formula & method & remark & result \\
\hline
a-Fe58Cr32B10 & r2SCAN meta-GGA & a learned potential made the glass & harmonic phonon specific heat at 500 K 0.477 kJ/(kg K); harmonic phonon specific heat at 600 K 0.483 kJ/(kg K) \\
a-Ta49Ti34B17 & r2SCAN meta-GGA & a learned potential made the glass & harmonic phonon specific heat at 500 K 0.223 kJ/(kg K); harmonic phonon specific heat at 600 K 0.226 kJ/(kg K) \\
a-Co88P12 & r2SCAN meta-GGA & a learned potential made the glass; some cells are partly ordered & harmonic phonon specific heat at 500 K 0.434 kJ/(kg K); harmonic phonon specific heat at 600 K 0.438 kJ/(kg K) \\
non-crystalline Si0.58Mg0.34Ca0.08O1.072N0.339 & r²SCAN+rVV10 & a learned potential made the glass & harmonic phonon specific heat at 100 K 0.260 kJ/(kg K); harmonic phonon specific heat at 150 K 0.426 kJ/(kg K); harmonic phonon specific heat at 200 K 0.565 kJ/(kg K); harmonic phonon specific heat at 250 K 0.678 kJ/(kg K); harmonic phonon specific heat at room temperature 0.770 kJ/(kg K); harmonic phonon specific heat at 400 K 0.902 kJ/(kg K) \\
non-crystalline Si0.57Ba0.25Al0.12B0.06O0.555N0.736 & r²SCAN+rVV10 & a learned potential made the glass & harmonic phonon specific heat at 500 K 0.632 kJ/(kg K); harmonic phonon specific heat at 600 K 0.668 kJ/(kg K) \\
a-Hf$_{23.2}$Si$_{7.4}$Al$_{4.6}$O$_{58.3}$N$_{6.5}$ & r²SCAN+rVV10 & a learned potential made the glass & harmonic phonon specific heat at 500 K 0.390 kJ/(kg K); harmonic phonon specific heat at 600 K 0.407 kJ/(kg K) \\
non-crystalline 50.4Nb2O5·30.1TiO2·19.5PbO & r²SCAN+rVV10 & a learned potential made the glass & harmonic phonon specific heat at 100 K 0.190 kJ/(kg K); harmonic phonon specific heat at 150 K 0.282 kJ/(kg K); harmonic phonon specific heat at 200 K 0.353 kJ/(kg K); harmonic phonon specific heat at 250 K 0.406 kJ/(kg K); harmonic phonon specific heat at room temperature 0.446 kJ/(kg K); harmonic phonon specific heat at 400 K 0.498 kJ/(kg K) \\
non-crystalline 61HfO2·39TiO2 & r²SCAN+rVV10 & a learned potential made the glass & harmonic phonon specific heat at 500 K 0.415 kJ/(kg K); harmonic phonon specific heat at 600 K 0.430 kJ/(kg K) \\